Simulation summary

Formula; Method; Remark; Result
a single Mn adatom on Ta(110) under 3% of biaxial tension; transition-state theory on r²SCAN+rVV10; not checked against measurements; "per-path rate constant for hopping in the lowest-barrier direction at 25 °C 2e+06 s⁻¹; per-path rate constant for hopping in the lowest-barrier direction at 100 °C 3.4e+07 s⁻¹; per-path rate constant for hopping in the lowest-barrier direction at 250 °C 8.6e+08 s⁻¹; per-path rate constant for hopping in the lowest-barrier direction at 400 °C 5.2e+09 s⁻¹"
isolated Ir atom on a single WS2 layer; transition-state theory on rev-vdW-DF2 with r²SCAN+rVV10's prefactor; the same calculation in r2SCAN+rVV10 missed its lab check on barriers; "per-path rate constant for hopping in the lowest-barrier direction at 25 °C 3.3e-06 s⁻¹; per-path rate constant for hopping in the lowest-barrier direction at 100 °C 0.017 s⁻¹; per-path rate constant for hopping in the lowest-barrier direction at 250 °C 300 s⁻¹; per-path rate constant for hopping in the lowest-barrier direction at 400 °C 67000 s⁻¹"
single tantalum adatom on nickel (111) subjected to 1.5% in-plane biaxial compression; transition-state theory on RPBE; "not checked against measurements; only a scale, as the barrier is under 3 kT"; "per-path rate constant for hopping in the lowest-barrier direction at 100 °C 1.5e+11 s⁻¹; per-path rate constant for hopping in the lowest-barrier direction at 250 °C 3.3e+11 s⁻¹; per-path rate constant for hopping in the lowest-barrier direction at 400 °C 5.1e+11 s⁻¹"
individual Sb atom on an uncovered GaN(10-10) substrate; transition-state theory on HSE06//r²SCAN+rVV10 with r²SCAN+rVV10's prefactor; "the same calculation in r2SCAN+rVV10 missed its lab check on barriers; assumes that the spin changes freely along the path"; "per-path rate constant for hopping in the lowest-barrier direction at 25 °C 3.6e-05 s⁻¹; per-path rate constant for hopping in the lowest-barrier direction at 100 °C 0.088 s⁻¹; per-path rate constant for hopping in the lowest-barrier direction at 250 °C 640 s⁻¹; per-path rate constant for hopping in the lowest-barrier direction at 400 °C 88000 s⁻¹"
individual Ni atom on an uncovered RuO2(110) substrate; transition-state theory on rev-vdW-DF2; the same calculation in r2SCAN+rVV10 missed its lab check on barriers; "per-path rate constant for hopping in the lowest-barrier direction at 25 °C 2.6e+06 s⁻¹; per-path rate constant for hopping in the lowest-barrier direction at 100 °C 4.7e+07 s⁻¹; per-path rate constant for hopping in the lowest-barrier direction at 250 °C 1.2e+09 s⁻¹; per-path rate constant for hopping in the lowest-barrier direction at 400 °C 7.7e+09 s⁻¹"
single titanium adatom on silver (111) subjected to 1.5% in-plane biaxial compression; transition-state theory on r²SCAN+rVV10; "not checked against measurements; only a scale, as the barrier is under 3 kT"; "per-path rate constant for hopping in the lowest-barrier direction at 25 °C 7.3e+11 s⁻¹; per-path rate constant for hopping in the lowest-barrier direction at 100 °C 8.6e+11 s⁻¹; per-path rate constant for hopping in the lowest-barrier direction at 250 °C 1e+12 s⁻¹; per-path rate constant for hopping in the lowest-barrier direction at 400 °C 1.2e+12 s⁻¹"
Mg adatom on Cu(111); transition-state theory on PBEsol with r²SCAN+rVV10's prefactor; "the same calculation in r2SCAN+rVV10 missed its lab check on barriers; only a scale, as the barrier is under 3 kT"; "per-path rate constant for hopping in the lowest-barrier direction at 25 °C 8e+11 s⁻¹; per-path rate constant for hopping in the lowest-barrier direction at 100 °C 9.6e+11 s⁻¹; per-path rate constant for hopping in the lowest-barrier direction at 250 °C 1.2e+12 s⁻¹; per-path rate constant for hopping in the lowest-barrier direction at 400 °C 1.3e+12 s⁻¹"
single Au atom adsorbed on the Pt(111) surface at a biaxial tensile strain of 1.5%; transition-state theory on r²SCAN+rVV10 with PBEsol's prefactor; "not checked against measurements; the slab's magnetism may be an artefact"; "per-path rate constant for hopping in the lowest-barrier direction at 25 °C 1.9e+08 s⁻¹; per-path rate constant for hopping in the lowest-barrier direction at 100 °C 1.2e+09 s⁻¹; per-path rate constant for hopping in the lowest-barrier direction at 250 °C 9.2e+09 s⁻¹; per-path rate constant for hopping in the lowest-barrier direction at 400 °C 2.9e+10 s⁻¹"
Si adatom on Al(111); transition-state theory on PBEsol; "the same calculation in r2SCAN+rVV10 missed its lab check on barriers; the prefactor is assumed, and may be tenfold off; only a scale, as the barrier is under 3 kT"; "per-path rate constant for hopping in the lowest-barrier direction at 25 °C 1.6e+12 s⁻¹; per-path rate constant for hopping in the lowest-barrier direction at 100 °C 2.6e+12 s⁻¹; per-path rate constant for hopping in the lowest-barrier direction at 250 °C 5e+12 s⁻¹; per-path rate constant for hopping in the lowest-barrier direction at 400 °C 7.7e+12 s⁻¹"
single platinum adatom on gold (111) subjected to 3% in-plane biaxial compression; transition-state theory on PBEsol with r²SCAN+rVV10's prefactor; "not checked against measurements; only a scale, as the barrier is under 3 kT"; "per-path rate constant for hopping in the lowest-barrier direction at 100 °C 1.4e+11 s⁻¹; per-path rate constant for hopping in the lowest-barrier direction at 250 °C 3e+11 s⁻¹; per-path rate constant for hopping in the lowest-barrier direction at 400 °C 4.6e+11 s⁻¹"
single sodium adatom on the chlorine-terminated (111) surface of silicon (one chlorine atom per top-layer atom); transition-state theory on r²SCAN+rVV10; "this method missed its lab check on barriers; may depend on the cell and k-mesh; only a scale, as the barrier is under 3 kT"; per-path rate constant for hopping in the lowest-barrier direction at 400 °C 2.4e+11 s⁻¹
Mg adatom on Ir(111); transition-state theory on r²SCAN+rVV10; this method missed its lab check on barriers; "per-path rate constant for hopping in the lowest-barrier direction at 25 °C 2.1e+10 s⁻¹; per-path rate constant for hopping in the lowest-barrier direction at 100 °C 5.8e+10 s⁻¹"
B adatom on Rh(100); transition-state theory on r²SCAN+rVV10; "this method missed its lab check on barriers; the saddle lies beneath the surface; the program warned about an electronic state"; "per-path rate constant for hopping in the lowest-barrier direction at 25 °C 4.4e-10 s⁻¹; per-path rate constant for hopping in the lowest-barrier direction at 100 °C 1.5e-05 s⁻¹; per-path rate constant for hopping in the lowest-barrier direction at 250 °C 2.4 s⁻¹; per-path rate constant for hopping in the lowest-barrier direction at 400 °C 1800 s⁻¹"
single Zn adatom on TiN(111) with 1 ML of F occupying the sites of the next N layer; transition-state theory on RPBE; "the same calculation in r2SCAN+rVV10 missed its lab check on barriers; a barrier under about 0.01 eV isn't resolved; an idealized termination; the prefactor is assumed, and may be tenfold off; only a scale, as the barrier is under 3 kT"; "per-path rate constant for hopping in the lowest-barrier direction at 25 °C 4.6e+12 s⁻¹; per-path rate constant for hopping in the lowest-barrier direction at 100 °C 6.1e+12 s⁻¹; per-path rate constant for hopping in the lowest-barrier direction at 250 °C 9.1e+12 s⁻¹; per-path rate constant for hopping in the lowest-barrier direction at 400 °C 1.2e+13 s⁻¹"
a single Na adatom on bare RuAl(110); transition-state theory on r²SCAN+rVV10 with rev-vdW-DF2's prefactor; "this method missed its lab check on barriers; the program warned about an electronic state; the slab's magnetism may be an artefact; the prefactor is assumed, and may be tenfold off; only a scale, as the barrier is under 3 kT"; "per-path rate constant for hopping in the lowest-barrier direction at 25 °C 1.1e+11 s⁻¹; per-path rate constant for hopping in the lowest-barrier direction at 100 °C 1.9e+11 s⁻¹; per-path rate constant for hopping in the lowest-barrier direction at 250 °C 3.7e+11 s⁻¹; per-path rate constant for hopping in the lowest-barrier direction at 400 °C 5.3e+11 s⁻¹"
a single In adatom on Hf(0001); transition-state theory on RPBE with PBEsol's prefactor; "the same calculation in r2SCAN+rVV10 missed its lab check on barriers; the slab's magnetism may be an artefact; only a scale, as the barrier is under 3 kT"; "per-path rate constant for hopping in the lowest-barrier direction at 250 °C 1.7e+11 s⁻¹; per-path rate constant for hopping in the lowest-barrier direction at 400 °C 3e+11 s⁻¹"
individual C atom on an uncovered NiAl(110) substrate; transition-state theory on r²SCAN+rVV10; "this method missed its lab check on barriers; the prefactor is assumed, and may be tenfold off"; "per-path rate constant for hopping in the lowest-barrier direction at 25 °C 1e-19 s⁻¹; per-path rate constant for hopping in the lowest-barrier direction at 100 °C 3.2e-13 s⁻¹; per-path rate constant for hopping in the lowest-barrier direction at 250 °C 8.4e-06 s⁻¹; per-path rate constant for hopping in the lowest-barrier direction at 400 °C 0.12 s⁻¹"
W adatom on Mo(211); transition-state theory on r²SCAN+rVV10; "this method missed its lab check on barriers; the adatom is metastable, as it's lower once it enters or rearranges the surface; the slab's magnetism may be an artefact"; "per-path rate constant for hopping in the lowest-barrier direction at 25 °C 20 s⁻¹; per-path rate constant for hopping in the lowest-barrier direction at 100 °C 3200 s⁻¹; per-path rate constant for hopping in the lowest-barrier direction at 250 °C 1.1e+06 s⁻¹; per-path rate constant for hopping in the lowest-barrier direction at 400 °C 2.7e+07 s⁻¹"
a single Pt adatom on monolayer 1T-HfSe2; transition-state theory on HSE06//r²SCAN+rVV10 with r²SCAN+rVV10's prefactor; the same calculation in r2SCAN+rVV10 missed its lab check on barriers; "per-path rate constant for hopping in the lowest-barrier direction at 25 °C 44 s⁻¹; per-path rate constant for hopping in the lowest-barrier direction at 100 °C 6200 s⁻¹; per-path rate constant for hopping in the lowest-barrier direction at 250 °C 1.8e+06 s⁻¹; per-path rate constant for hopping in the lowest-barrier direction at 400 °C 4e+07 s⁻¹"
individual H atom on an uncovered InAs(110) substrate; transition-state theory on r²SCAN+rVV10; "this method missed its lab check on barriers; the search for paths was incomplete"; "per-path rate constant for hopping in the lowest-barrier direction at 25 °C 0.017 s⁻¹; per-path rate constant for hopping in the lowest-barrier direction at 100 °C 17 s⁻¹; per-path rate constant for hopping in the lowest-barrier direction at 250 °C 48000 s⁻¹; per-path rate constant for hopping in the lowest-barrier direction at 400 °C 4e+06 s⁻¹"
a single F adatom on bare InP(110); transition-state theory on r²SCAN+rVV10; "this method missed its lab check on barriers; the search for paths was incomplete; a saddle lies slightly off the traced path; a lower route may have been missed; the prefactor is assumed, and may be tenfold off"; "per-path rate constant for hopping in the lowest-barrier direction at 25 °C 1.1e+07 s⁻¹; per-path rate constant for hopping in the lowest-barrier direction at 100 °C 1.4e+08 s⁻¹; per-path rate constant for hopping in the lowest-barrier direction at 250 °C 2.4e+09 s⁻¹; per-path rate constant for hopping in the lowest-barrier direction at 400 °C 1.2e+10 s⁻¹"
single Ni atom adsorbed on the W(110) surface at a biaxial tensile strain of 1.5%; transition-state theory on RPBE with r²SCAN+rVV10's prefactor; not checked against measurements; "per-path rate constant for hopping in the lowest-barrier direction at 25 °C 45000 s⁻¹; per-path rate constant for hopping in the lowest-barrier direction at 100 °C 1.3e+06 s⁻¹; per-path rate constant for hopping in the lowest-barrier direction at 250 °C 6.1e+07 s⁻¹; per-path rate constant for hopping in the lowest-barrier direction at 400 °C 5.2e+08 s⁻¹"
P adatom on Os(0001); transition-state theory on r²SCAN+rVV10; this method missed its lab check on barriers; "per-path rate constant for hopping in the lowest-barrier direction at 25 °C 2600 s⁻¹; per-path rate constant for hopping in the lowest-barrier direction at 100 °C 200000 s⁻¹; per-path rate constant for hopping in the lowest-barrier direction at 250 °C 2.8e+07 s⁻¹; per-path rate constant for hopping in the lowest-barrier direction at 400 °C 4.4e+08 s⁻¹"
a single W adatom on Fe(100); transition-state theory on RPBE; the same calculation in r2SCAN+rVV10 missed its lab check on barriers; "per-path rate constant for hopping in the lowest-barrier direction at 25 °C 160000 s⁻¹; per-path rate constant for hopping in the lowest-barrier direction at 100 °C 4e+06 s⁻¹; per-path rate constant for hopping in the lowest-barrier direction at 250 °C 1.5e+08 s⁻¹; per-path rate constant for hopping in the lowest-barrier direction at 400 °C 1.1e+09 s⁻¹"
single Si adatom on the diamond(111)–H surface at full termination, one H per top C site; transition-state theory on rev-vdW-DF2; "the same calculation in r2SCAN+rVV10 missed its lab check on barriers; the prefactor is assumed, and may be tenfold off; only a scale, as the barrier is under 3 kT"; "per-path rate constant for hopping in the lowest-barrier direction at 25 °C 4.6e+11 s⁻¹; per-path rate constant for hopping in the lowest-barrier direction at 100 °C 9.7e+11 s⁻¹; per-path rate constant for hopping in the lowest-barrier direction at 250 °C 2.5e+12 s⁻¹; per-path rate constant for hopping in the lowest-barrier direction at 400 °C 4.4e+12 s⁻¹"